## HfAg2In (space group Fm-3m)
LDA results
formation enthalpy: -0.13 eV/atom

## TaAl (space group #164)
PBE results
formation enthalpy: -0.01 eV/atom
expt.: TaAl (phase not stated): formation enthalpy -19.2 kcal/mol (298 K)

## BaPb2As2 (space group #164)
PBE results
formation enthalpy: -0.45 eV/atom

## Y4AsP3 (space group Pm-3m)
PBEsol results
formation enthalpy: -1.65 eV/atom

## LiGaGe (space group #186)
PET-OMAD-S (machine-learned potential) results
formation enthalpy: -0.29 eV/atom

## TaNbC (space group #156), 1/1 superlattice
r²SCAN results
formation enthalpy: -0.68 eV/atom

## TiTaC (space group #156)
revPBE results
formation enthalpy: -0.63 eV/atom

## MgCuO2 (space group #115)
MACE-MPA-0 (machine-learned potential) results
formation enthalpy: -1.63 eV/atom

## CoAuAl2 (space group #225)
PBE results
formation enthalpy: -0.31 eV/atom

## CdHgSeTe (space group #156)
PBEsol results
formation enthalpy: -0.28 eV/atom

## Sn3Ge5 (space group P-43m)
PET-OMAD-S (machine-learned potential) results
formation enthalpy: 0.04 eV/atom

## HfAlCN (space group #156)
r²SCAN results
formation enthalpy: -0.49 eV/atom

## AuAg2Sb (space group #164)
r²SCAN results
formation enthalpy: 0.13 eV/atom

## Ti4C3N (space group #221)
PBEsol results
formation enthalpy: -1.21 eV/atom

## Ti2VCN2 (space group #139)
r²SCAN results
formation enthalpy: -1.49 eV/atom

## Al2InN3 (space group #164)
SCAN results
remark: doubtful: it includes the strain energy of another functional's geometry
formation enthalpy: -0.79 eV/atom

## GaAl2SbP2 (space group P3m1)
r2SCAN+rVV10 results
formation enthalpy: -0.41 eV/atom

## TaHfC2 (space group #166)
PET-OMAD-S (machine-learned potential) results
formation enthalpy: -0.91 eV/atom

## L12 ScIn3
PBE results
formation enthalpy: -0.31 eV/atom

## PbAs2O6 (space group #162)
r²SCAN results
remark: doubtful: it includes the strain energy of another functional's geometry
formation enthalpy: -1.46 eV/atom

## Ni3Si (trinickel silicide) (space group #221)
PBEsol results
formation enthalpy: -0.53 eV/atom
expt.: formation enthalpy -149.1 kJ/mol (298 K)

## HfWN (space group P3m1)
r²SCAN results
formation enthalpy: -0.72 eV/atom

## Ba2InVO6 (space group #225)
r²SCAN results
formation enthalpy: -2.74 eV/atom

## Hf2CO (space group #160)
PBEsol results
formation enthalpy: -1.38 eV/atom

## TiNb2CN2 (space group #139)
PBEsol results
formation enthalpy: -1.19 eV/atom

## Cs3Br2Cl (space group P-3m1)
PBEsol results
formation enthalpy: -1.92 eV/atom

## ScInN2 (space group P4/mmm)
PET-OMAD-S (machine-learned potential) results
formation enthalpy: -0.90 eV/atom

## NaCl-type scandium monoselenide
rev-vdW-DF2 results
formation enthalpy: -1.69 eV/atom

## wurtzite boron phosphide (space group #186)
PBE+D3 results
formation enthalpy: -0.49 eV/atom
expt.: BP (cubic, F-43m): formation enthalpy -27.6 kcal/mol, or -0.598 eV/atom (298 K)

## RuCoSi (space group #216)
vdW-DF-cx results
formation enthalpy: -0.01 eV/atom

## LaLiGe (space group #186)
PET-OMAD-S (machine-learned potential) results
formation enthalpy: -0.69 eV/atom

## AlNbO4 (space group C2/c)
PBE results
remark: doubtful: it includes the strain energy of another functional's geometry
formation enthalpy: -2.71 eV/atom